crystal  symmetry  theory  remark  structural energy difference relative to the Pnma form [meV per atom]
PtSi  Pm-3m  PBEsol  doubtful: it includes the strain energy of another functional's geometry  435.4